Calculated properties

r²SCAN ΔSCF predicts that Ba substituting for Hf complexed with S substituting for O in monoclinic HfO2 (space group P21/c) (charge +2, on the O site with 3 Hf at 2.04 to 2.14 Å, atom: Ba with 9 O at 2.34 to 3.15 Å and 1 S at 3.14 Å, part of the defect) (remark: such values missed their lab check, which had only other elements) has a Ba 3d core-level binding energy shift relative to substitutional Ba on the Hf site in charge state -2 of 2.67 eV, a Ba 3d BE shift due to initial-state effects, relative to the Ba-on-Hf defect at q = -2 of 2.73 eV and a final-state contribution to the Ba 3d core-level shift relative to Ba on the Hf site in charge state -2 of -0.06 eV.